low-density amorphous InGaZnO₄ (5.24 g/cm³), In atom (neighbours O at 2.07, 2.08, 2.13, 2.17 and 2.23 Å; nearest metal In at 3.24 Å; 4.49 Å from the defect) at an O vacancy (charge +1; the missing O was bonded to 2 In and 1 Ga; nearest metals Ga at 1.8 Å, In at 2.3 Å, In at 2.4 Å, Ga at 3.2 Å and In at 3.4 Å) by LAK on r2SCAN geometries (remark: a learned potential made the glass; this form is never the stable one in HSE06) → s-channel spin population in the atom's projector augmented-wave sphere 0.002 electrons, p component of the local spin magnetization in the PAW sphere 0.001 electrons, spin-up minus spin-down d occupation in the atom's PAW sphere 0.000 electrons
a-InGaZnO (In:Ga:Zn = 4:2:3), In atom (bonded to 6 O at 2.13 to 2.38 Å), sample 4, generated by quenching, no defect introduced by r2SCAN with semicore states (remark: such values missed their lab check, which had only other elements; a learned potential made the glass) → indium-115 quadrupolar coupling C_Q 253 MHz
clean (110)-oriented GaAs surface, C atom (in C2H5Zn; bonded to 3 H and C) of reacted ZnEt2 (split into C2H5Zn (on As) and C2H5 (on Ga)), adsorption density 0.74 nm⁻² by r2SCAN+rVV10 (remark: other products may be lower) → C-H bond distance 1.09 Å, C-C bond distance 1.53 Å, Δz above the uppermost heavy atom of the adsorbate-free surface 2.6 Å
α-Al₂O₃ in R3̄c, no. 167, vacancy–Cl defect pair (V_O–Cl_O), charge 0, spin 1/2, about C1 symmetry, nucleus: O with 4 Al at 1.82 to 2.04 Å, 3.31 Å from the atom with the most spin by r2SCAN on HSE06 geometries → ¹⁷O NQCC 2.70 MHz, Voronoi spin population of the atom 0.043 electrons
cubic AlIr in Pm3̄m, no. 221, Mg substitutional on Al (Mg_Al) by PBEsol + defect scattering theory (remark: not checked against measurements; may not be converged with the cell's size; spin-orbit coupling would change it) → residual resistivity per atomic percent in the dilute limit 0.717 μΩ cm per at.%
hydroxylated α-cristobalite SiO₂(101) (single silanols, 4.9 OH/nm²), Ru atom (in C7H5O2Ru; bonded to 7 C, and to O of the surface) of the adsorbed product of the step O-H* + RuCpEt(CO)2 → O-Ru(C5H5)(CO)2* + C2H6, adsorption density 0.61 nm⁻² by PBEsol ΔSCF on r2SCAN+rVV10 geometries (remark: not checked against measurements; the product may have lower forms; less sure for a transition metal in a compound) → core-level Ru 3d5/2 binding-energy shift (relative to Ru bonded to 8 C in gaseous RuCpEt(CO)2) 1.10 eV
Al(C₂H₅)₂F adsorbed at the Al-terminated γ-TiAl(110) surface by optB88-vdW//rev-vdW-DF2 (remark: the same calculation in rev-vdW-DF2 missed its lab check) → surface binding energy of the adsorbate, E_b (negative if bound) -1.61 eV, formation energy referenced to solid Al and gas-phase CH₄, HF and H₂ -0.35 eV
clean Ru(0001) surface, reaction Hf(NMe2)4 → C8H23HfN4* + H* (by C-H scission; Hf(NMe2)4 = tetrakis(dimethylamido)hafnium) at a full inhibitor layer of benzaldehyde (bound by benzaldehyde → C7H5O* + ½ H2; 2.5 per nm²), less one molecule per cell,, 1.57 nm² supercell, gas pressure 10 Pa by transition-state theory on rev-vdW-DF2//r2SCAN+rVV10 (remark: not checked against measurements; with estimated vibrations) → Arrhenius activation energy of the surface reaction starting from the adsorbed state at 250 °C 0.68 eV, base-10 logarithm of the unimolecular rate constant from the adsorbed state in s⁻¹ at 250 °C 6.5, base-10 logarithm of the reverse rate coefficient in s⁻¹ at 250 °C 7.8, log10 of the fraction of impinging molecules that react at 250 °C -9.6
the aqueous cleavage of the Si-N bond of Si(OH)3-N(SiH3)2 (a cluster model of silicon nitride) by water (helped by ethylenediamine), 3 further explicit waters, etchant at 1 mol/L, associative path by PBE0-D3(BJ)/SMD//B3LYP-D4 (remark: this method missed its lab check; in ωB97M-V/SMD it lies below a neighboring minimum, so is no barrier from that side) → G_rel of the 3rd TS (Si–N bond scission with H transfer, T = 25 °C, zero at isolated reactants) 54.4 kJ mol⁻¹
gaseous NbBr2⁻, quintet, anion of: niobium dibromide by B2GP-PLYP-D3(BJ)//ωB97X-D3(BJ) (remark: a ground state's spin is unsure) → spin-state splitting E_triplet − E_quintet (no ZPE) 0.17 eV
dissociative (e,2e) reaction of gas-phase CrO₂Br leading to neutral CrOBr and the O⁺ ion by ωB97M-V//ωB97X-D3(BJ) (remark: not checked against measurements) → thermochemical threshold at 0 K 17.96 eV
V3Zn2N in P4132, r2SCAN structure by HSE06 + Boltzmann transport with a constant mean free path (remark: the same calculation in r2SCAN missed its lab check; this method found a gap on its coarse mesh, which may be false) → ordinary R_H at 295 K (low-field limit, negative if electron-like) -32.9 ×10⁻¹⁰ m³/C
clean W(110) surface, surface W atom (bonded to H and 10 W; level with the adsorbate-free surface's top heavy atom; one of 2 alike) beside reacted PhSH (split into C6H5S (on W) and H (on W)), adsorption density 0.88 nm⁻² by r2SCAN+rVV10 (remark: other products may be lower) → W-H bond distance 1.91 Å, W-W bond length (min) 2.66 Å, longest W–W bond length 3.19 Å
bare RuAl(110), surface Ru atom (bonded to 6 Al and 4 Ru, and to C and Al of the adsorbate; 0.2 Å above the adsorbate-free surface's top heavy atom) beside reacted AlMe2Cl (split into C2H6Al (on Ru) and Cl (on Al and Ru)), coverage 1.00 per nm² by r2SCAN ΔSCF on r2SCAN+rVV10 geometries (remark: its lab check passed, but had no case like this; other products may be lower) → E_B(Ru 3d5/2) − E_B(substrate Ru 3d5/2) 0.24 eV, Ru 3d5/2 BE shift from the substrate line (initial-state part only) 0.22 eV, core-hole screening contribution to the Ru 3d5/2 BE shift relative to the substrate signal 0.02 eV
gaseous La(OH)2, name: dihydroxolanthanum by ωB97M-V//ωB97X-D3(BJ) → La 6s character of the vertically ionized orbital 70 %, La 5d character of the vertically ionized orbital 20 %, fraction of the vertically ionized orbital outside the occupied free-atom shells 11 %, RMS radius of the orbital vacated by vertical ionization 2.4 Å
anatase-phase TiO₂ with 1 Ti replaced by Ta and 1 O replaced by N in a cell of 16 formula units, energetically preferred among sampled configurations, mechanically free by PBEsol (remark: the same calculation in r2SCAN+rVV10 missed its lab check; these methods wrongly put other TiO2 phases below rutile) → total energy referenced to the rutile polymorph -65.1 meV per formula unit